DFT results

| Compound | Symmetry | Case | Functional | Result | experiment |
|---|---|---|---|---|---|
| TiOsTe | F-43m, #216 | - | DFT-PBEsol | density 10.74 g/cm³; mean distance to the nearest neighbour 2.638 Å; lattice constant a 6.093 Å; mean distance from the Os site to its 8 nearest neighbours 2.638 Å | - |
| ZrTiS4 | P-6m2, #187 | - | PBE+D3(BJ) | density 3.708 g/cm³; mean distance to the nearest neighbour 2.506 Å; lattice constant a 3.433 Å; lattice constant c 11.73 Å; mean distance from the Ti site to its 6 nearest neighbours 2.465 Å | - |
| WP (tungsten monophosphide) | P-6m2, #187 | - | DFT (r2SCAN) | density 12.32 g/cm³; mean distance to the nearest neighbour 2.457 Å; lattice constant a 3.236 Å; lattice constant c 3.192 Å; mean distance from the W site to its 6 nearest neighbours 2.457 Å | WP (Pnma): density = 12.365 g/cm³ (X-ray) |
| TiTeO4 | Cmmm | - | DFT-PBE | density 5.288 g/cm³; mean distance to the nearest neighbour 2.022 Å; lattice constant a 6.874 Å; lattice constant b 6.880 Å; lattice constant c 3.180 Å; mean distance from the Ti site to its 6 nearest neighbours 2.008 Å | - |
| GaHf2NbO8 | I-4, #82 | - | DFT (r2SCAN) | density 8.366 g/cm³; mean distance to the nearest neighbour 1.918 Å; lattice constant a 4.964 Å; lattice constant c 10.43 Å; mean distance from the Ga site to its 4 nearest neighbours 1.866 Å | - |
| V2S5 (vanadium(V) sulfide) | Cmmm, #65 | initial structure: P2/m | DFT-PBE | density 2.813 g/cm³; mean distance to the nearest neighbour 2.274 Å; lattice constant a 4.628 Å; lattice constant b 14.79 Å; lattice constant c 4.525 Å; shortest distance from V to another atom 2.215 Å | V2S5 (phase not stated): density = 3 g/cm³ (288 to 298 K) |
| NbCu2 | Fd-3m, #227 | - | DFT-PBEsol | density 9.139 g/cm³; mean distance to the nearest neighbour 2.557 Å; lattice constant a 6.838 Å; mean distance from the Cu site to its 6 nearest neighbours 2.418 Å | - |
| CoFeNi6 | Cmmm, #65 | - | DFT-PBEsol | density 9.216 g/cm³; mean distance to the nearest neighbour 2.453 Å; lattice constant a 6.968 Å; lattice constant b 13.89 Å; lattice constant c 3.477 Å; mean distance from the Co site to its 12 nearest neighbours 2.456 Å | - |
| KBiO3 (potassium bismuthate) | R-3c, #167 | - | DFT-PBE | density 6.369 g/cm³; mean distance to the nearest neighbour 2.264 Å; lattice constant a 6.056 Å; lattice constant c 14.59 Å; mean distance from the K site to its 3 nearest neighbours 2.712 Å | - |
| WAl | P4/mmm, #123 | - | DFT-PBE | density 11.27 g/cm³; mean distance to the nearest neighbour 2.721 Å; lattice constant a 2.721 Å; lattice constant c 4.195 Å; mean distance from the W site to its 12 nearest neighbours 2.804 Å | - |
| Ta3Ga2 | P4/mbm, #127 | - | DFT-PBE | density 13.43 g/cm³; mean distance to the nearest neighbour 2.586 Å; lattice constant a 6.924 Å; lattice constant c 3.519 Å; mean distance from the Ta site to its first shell of neighbours 2.713 Å | - |
| SiTiN2F2 | Cmmm | - | PBE+D3(BJ) | density 3.581 g/cm³; mean distance to the nearest neighbour 1.898 Å; lattice constant a 6.244 Å; lattice constant c 2.790 Å; mean distance from the Ti site to its 6 nearest neighbours 1.974 Å | - |